Calculated properties

[PBEsol] MnCo7 (P4/mmm), neutral missing Mn atom, 32-atom host supercell (remark: doubtful): density of electronic states g(E) within roughly 0.4 eV on either side of the Fermi level = 1.390 states/eV per atom, DOS spin polarization near E_F = -34.04 %, net spin magnetic moment per cell = 41.75 Bohr magnetons, highest spin moment of any atom = 2.416 Bohr magnetons
[PET-OMAD-S (machine-learned potential)] La2YSbP (Pmc21): cell volume per atom = 27.5 Å³ per atom
[r2SCAN+SOC] BaAsF(001) surface (Cmcm), 8.7 Å thin film (remark: doubtful): density of electronic states g(E) within roughly 0.2 eV on either side of the Fermi level = 0.277 states/eV per atom
[r2SCAN+SOC] HfTaNbC3 (P4mm), neutral missing Hf atom (site 1 of 2), 48-atom supercell, elemental reference states (remark: doubtful: it includes the strain energy of another functional's geometry): ΔE_f = 7.03 eV
[PBEsol] Ca2ScBiO6(010) surface (P21/c), 5.8 Å thin film: computed direct band gap = 1.538 eV
[LDA] CsRbPbCd2Se4 (Cm) (remark: doubtful: it includes the strain energy of another functional's geometry): mixing energy relative to Rb2PbCd2Se4 and Cs2PbCd2Se4 in the C2/m structure = 1.969 meV/atom
[LDA] Hf2AlSi2 (Immm): density of electronic states g(E) within roughly 0.2 eV on either side of the Fermi level = 0.410 states/eV per atom
[PET-OMat-S (machine-learned potential)] Ba3Hf3AsP5 (Cm): polycrystalline transverse sound velocity = 2.599 km s⁻¹, Debye temperature Θ_D from the average sound velocity = 293.2 K
[PBEsol] Al6P2AsSb3 (P3m1), neutral missing Al atom (next to 3 P and 1 Sb), 48-atom supercell, elemental reference states (remark: doubtful): ΔE_f = 3.12 eV
[GAM] LaPt4Zn (F-43m), neutral interstitial N, 24-atom supercell, elemental reference states (remark: doubtful: it includes the strain energy of another functional's geometry): ΔE_f = 3.32 eV
[AM05] Na2CdSiSe2S2 (C2): ΔE_f = -0.86 eV/atom
[HSE06] V4Nb2MoWTe16 (Amm2) (remark: doubtful: it includes the strain energy of another functional's geometry): mixing energy relative to V2NbMoTe8 and V2NbWTe8 in the Pmm2 structure = 3.862 meV/atom
[optB86b-vdW] Ti3TaNb2Ru6 (P-3m1): density of electronic states g(E) within roughly 0.4 eV on either side of the Fermi level = 1.152 states/eV per atom
[LDA] TlAlPo2 (I4/mcm), (100) surface, 8.6 Å film (remark: doubtful: it includes the strain energy of another functional's geometry): surface formation energy = 0.28 J/m2
[r2SCAN] Ta2WSi2(101) surface (P4/mbm), 12.4 Å thin film: density of electronic states g(E) within roughly 0.2 eV on either side of the Fermi level = 0.515 states/eV per atom
[r2SCAN+SOC] Mg4IrRhGe2 (P-6m2), Si-for-Ge substitution (next to 3 Ir), sublattice concentration 1/8 (remark: doubtful: it includes the strain energy of another functional's geometry): substitution energy = -0.47 eV